Computed values

With LDA (VWN), we obtain for YLuCl₂Br₄ in C2, #5 (remark: doubtful: it includes the strain energy of another functional's geometry) an YClBr₂–LuClBr₂ mixing energy (C2/m endmembers as reference) of 0.109 meV per atom.